Simulation summary

Calculations on AgAu₂O₄ in I4₁/a, no. 88 with r²SCAN (remark: may be too low, without LO-TO splitting) yield a highest phonon frequency of 638 cm-1. Calculations on Al₂Ca₃Ge₂ in Immm, no. 71 with r²SCAN + SOC (remark: The undoped crystal's own electrons and holes change the coefficient by 10 μV/K or more up to 10²¹ per cm³ at 300 K, up to 10²¹ at 600 K and up to 10²¹ at 900 K, and the second set's often at heavier doping and lower temperature too. Those values, of which some even have their sign reversed, hang on the overlap, and on giving electrons and holes the same relaxation time. r2SCAN can close a real gap. HSE06 gives these bands no gap) yield a undoped Seebeck coefficient (300 K) of 0 μV/K, a undoped Seebeck coefficient (600 K) of -2 μV/K and a undoped Seebeck coefficient (900 K) of -4 μV/K.